Calculated properties

WC gives Mg7Se6Te (R3m) an average electron effective mass of 0.19 m₀.

TASK gives As1 K1 Sr1 (#129) an average electron effective mass of 0.34 m₀.

HSE06 predicts that S1 Se1 Sr1 Zn1 (#160) has an average electron effective mass of 0.18 m₀.

SG4 predicts that Ag1 Al1 In1 Li1 S4 (#82) (+0.75% shear strain between [001] and [100]) has an average electron effective mass of 0.26 m₀.

SCAN+rVV10 predicts that As1 Ga1 S4 (#82) has an average electron effective mass of 0.74 m₀.

vdW-DF-cx gives In1 O3 Sb1 (#62) an average electron effective mass of 0.71 m₀.

LDA predicts that K2PdTe2 (Cmc21) has an average electron effective mass of 0.47 m₀.

HSE06+D3(BJ) predicts that C$_{4}$H$_{4}$GaI$_{3}$N$_{2}$ (#2) (-1.2% biaxial strain in the (010) plane) (remark: doubtful) has an average electron effective mass of 4.84 m₀.

r²SCAN+rVV10 predicts that Hf2Sn2SSe7 (P3m1) has an average electron effective mass of 0.43 m₀.

r2SCAN gives ScGaAl2N4 (C2/m) an average electron effective mass of 0.52 m₀.

r2SCAN gives Ag2 Ca1 S2 (#141) an average electron effective mass of 0.24 m₀.

PBEsol gives CdBe7S5Se3 (P3m1) an average electron effective mass of 0.50 m₀.